{"compound": "Mg2AgAu5", "space_group": "Pbam", "method": "DFT-r2SCAN", "volume [Å³ per atom]": 17.3}